Simulation summary

We ran r2SCAN+rVV10 on a regular Ge-Ge bond near the interface of GeO2 on Ge(001) (model 2) (0.0 Å into the Ge from interface 1, total charge 0, reaction: Ge-Ge + HF → Ge-F + H-Ge) (remark: one path at one site in one model; may include a change elsewhere in the stack; not checked against measurements) and found that its initial-state energy on the reaction path, measured from the bare neutral site and isolated HF is -0.51 eV and its transition-state energy, E_TS, with the bare neutral site and HF in the gas phase as the energy zero is 1.32 eV.